First-principles data

Compound; Space group; Case; Method; Remark; Isotropic ¹¹⁵In hyperfine coupling a [MHz]; Axial ¹¹⁵In hyperfine coupling b (A∥ = a + 2b) [MHz]
indium gallium zinc oxide (InGaZnO4); No. 10; oxygen–zinc divacancy (V_O–V_Zn), Ga and Zn ordered in rows, charge +1, spin 1/2, on the O site with 2 Ga and 2 Zn at a mean 1.99 Å, about C1 symmetry, nucleus: In with 6 O at 2.12 to 2.23 Å, 2.22 Å from the atom with the most spin; PBEsol on HSE06 geometries; the isotropic part lacks core polarization; -142; 1.97
c-indium sesquioxide; -; substitutional iron on the indium site (Fe_In), charge +1, spin 2, on the In site with 6 O at a mean 2.19 Å, about C2 symmetry, nucleus: In with 6 O at 2.16 to 2.32 Å, 3.81 Å from the atom with the most spin, mean of 2 alike; DFT-HSE06; the isotropic part lacks core polarization; 10.8; 0.54